DFT results

Formula & Space group & Method & Volume [Å³ per atom] \\
\hline
Nb$_{4}$Rh & Fmmm & r²SCAN & 17.1 \\